DFT results

Ti₂NbCoIr₂Al₆ (#38) by SevenNet-l3i5 (machine-learned potential) (remark: doubtful: it relaxed to a cell whose proportions differ from the given one's by over 8%) → ΔE_f -0.56 eV per atom